Computed values

crystal; space group; method; volume [Å³/atom]
Y2PtAu; P4/mmm; WC; 21.5